DFT results

Crystal, Space group, System, Method, Remark, Calculated electronic band gap [eV]
Hg4ZnSe5, R-3m, -, HSE06, -, 0.00
Hg3Cd5Se6Te2, R3m, -, HSE06, -, 0.17
spinel cadmium indate, Fd-3m, at a pressure of 8 GPa, HSE06, -, 2.76
Cd4SSe3, C2/m, -, HSE06, -, 0.42
HfRu2TiN2, Pm, -, HSEsol, -, 0.00
Al5Cu2NiPt2, Cm, -, HSE06, -, 0.00
IrNiGe2, P2_1/m, -, HISS+SOC, -, 0.00
Pt2Zr2Te3Se5, Pm, +1.6% uniaxial strain parallel to [010], BEEF-vdW, doubtful: so small a gap may close between the k-points, 0.04